Calculated properties

We ran r2SCAN+U+rVV10 shifted to the HSE06 gap on trigonal Ti₃SBr₄Cl₃ (P3, trigonal) and found that its computed onset energy in excess of the band gap Eg is 0.04 eV, its direct absorption onset at α = 10 μm⁻¹ is 2.54 eV, its linear absorption coefficient (direct transitions, 589 nm) is 0.00 per μm and its ideal solar cell efficiency for a 0.5 μm thick absorber with direct absorption only is 12.8 %.